Calculated properties

Q: What does r2SCAN give for Sr2PdGa3 [Pmm2]?
A: The width of the energy range where the principal components of Re ε differ in sign is 0.45 eV and the average imaginary part of the interband relative permittivity (800–2500 nm) is 30.

Task: estimate the r2SCAN result for Ta<sub>2</sub>Nb<sub>3</sub>Mo<sub>4</sub> [P-3m1, No. 164].
Answer: Bader volume averaged over Ta sites 16.3 Å³, Bader volume averaged over Nb sites 15.4 Å³ and Bader volume averaged over Mo sites 18.1 Å³

Task: estimate the r2SCAN+rVV10 result for CsRbSiTeS<sub>2</sub> [C2/m, No. 12].
Answer: Bader volume averaged over Cs sites 39.6 Å³, Bader volume averaged over Rb sites 29.9 Å³, Bader volume averaged over Si sites 8.9 Å³, Bader volume averaged over Te sites 53.0 Å³ and Bader volume averaged over S sites 37.3 Å³

Q: What does r2SCAN give for Hf<sub>3</sub>FePt<sub>12</sub> [P4/mmm, No. 123]?
A: The magnetization M is 0.00 μB/atom.